Simulation summary

We ran PBE0@PBE on hexagonal ZnS and found that its theoretical E_gap is 4.21 eV. In experiments on ZnS (P63mc), the band gap is 3.91 eV (2H, 2 K, gap at Gamma).

We ran DFT-PBE on ScAlO3 [R32] and found that its theoretical E_gap is 4.47 eV.

When TaInAs2Cl2 [Pm] (biaxially strained by -1.6% in the (001) plane) is calculated with hybrid DFT (HSE06), the theoretical E_gap is 0.00 eV.

We ran DFT-PBE on CeNi2SiGe [I4mm] (+2.25% shear strain between [001] and [110]) and found that its theoretical E_gap is 0.00 eV.

We ran DFT-PBE on Pt7Cu [Fm-3m] (-0.5% uniaxial strain parallel to [110]) and found that its theoretical E_gap is 0.00 eV.

When SbVS4 [P3m1] (biaxially strained by -2% in the (0001) plane) is calculated with PBE+D3(BJ), the theoretical E_gap is 0.00 eV.

We ran HSE06@PBE on Hg2As3I [C2/c] and found that its theoretical E_gap is 1.19 eV.

We ran TPSS on PdNi [P-6m2] (spins ferromagnetic) and found that its theoretical E_gap is 0.00 eV.

We ran SCAN on VCsO2 [P4/mmm] (remark: not the ground state) and found that its theoretical E_gap is 0.00 eV.

We ran DFT-PBE on Ni3Pd2Fe4Mn [P4mm] and found that its theoretical E_gap is 0.00 eV.

When Mo5WN6 [C2/m] is calculated with DFT (LDA), the theoretical E_gap is 0.00 eV.

We ran DFT-PBE on a sheet of Sn2NBr (+0.8% uniaxial strain in its plane, at right angles to a shortest lattice vector) and found that its theoretical E_gap is 0.69 eV.